## Al$_{6}$N$_{5}$P (space group P31m), +1.2% biaxial strain in the (0001) plane
DD-PBE0 results
calculated band-gap energy: 4.45 eV